Crystal; Theory; Remark; Standard deviation over sites of the filled Kohn-Sham defect level (charge 0) [eV]
vacant O site in amorphous In–Al–Zn oxide (In:Al:Zn = 3:1:2); DD-PBE0; "a learned potential made the glass; leaves out levels buried in the valence band; some of its traps are shallow in r2SCAN, and may ionise in a larger cell"; 0.55